First-principles data

[r2SCAN] tialite (dialuminium titanium pentaoxide): incompressibility = 203 GPa
[SOGGA11] Cu₂MgSnS₃Se (Cc) (remark: doubtful: it includes the strain energy of another functional's geometry): E_form = -0.45 eV atom⁻¹
[HSE06] CdZrSi₂O₇ (C2): E_onset (α = 10 μm⁻¹) = 6.545 eV, reflectance (589 nm) = 7.652 %, refractive index at 589 nm = 1.765, imaginary refractive index (589 nm) = 0.000, refractive index at 193 nm = 2.262, imaginary refractive index (193 nm) = 0.099
[r2SCAN] AgH₂PO₄ (Fdd2): average electron effective mass = 0.49 m₀
[r2SCAN] V3Zn2 (I4/mmm): D(E) averaged from about 0.2 eV below to about 0.2 eV above EF = 0.639 states/eV per atom
[PBEsol] PbZrTi₂O₇ (P2₁/m), fixed PbHf₂ZrO₇ cell: calculated bandgap energy = 2.35 eV
[AM05] BaTiSb₂ (Cmcm): E_form = -0.66 eV atom⁻¹
[MACE-MPA-0 (machine-learned potential)] PuFe3B2 (P6/mmm): G_VRH = 104.9 GPa, E_Hill = 273.0 GPa, c11 = 366.2 GPa, c12 = 150.1 GPa, c13 = 184.4 GPa, c33 = 295.2 GPa
[r2SCAN+rVV10] Ge2Pb3ZnO6 (P4mm): average volume per atom = 16.8 Å^3/atom
[GFN1-xTB (tight binding)] WMo₂S₆, two-dimensional (2D) nanosheet, both in-plane lattice constants changed by +1.5%: average electron effective mass = 0.46 m₀
[PBEsol+D3] ordered Ba₀.₂₅Ca₀.₇₅O (Pm-3m): G_VRH = 64.11 GPa, E_Hill = 159.6 GPa, c11 = 207.6 GPa, c12 = 52.32 GPa, c44 = 56.40 GPa
[BEEF-vdW] CaZrSeO6 (P312), on the lattice of CaZrTeO6: c33 = 84.41 GPa, c44 = 25.47 GPa, Poisson's ratio (Voigt–Reuss–Hill average) = 0.269, longitudinal acoustic velocity (polycrystalline average) = 5.558 km/s, transverse sound velocity vt of the polycrystalline aggregate = 3.124 km/s, Debye temperature from elastic wave velocities = 426.3 K
[MACE-MPA-0 (machine-learned potential)] InRu₂P (Cmcm) (remark: doubtful: it relaxed to a cell whose proportions differ from the given one's by over 8%; without LO-TO splitting): highest phonon wavenumber at q = 0 (without LO–TO splitting) = 422 cm-1
[HSE06] MgAgGaTe3 (Cm): calculated bandgap energy = 1.02 eV
[PBEsol+DMFT] MgMnSi (P4/nmm): calculated bandgap energy = 0.00 eV
[HSE06] Sc3As2Se (P-3m1), +1.5% uniaxial strain along [11-20]: calculated bandgap energy = 0.00 eV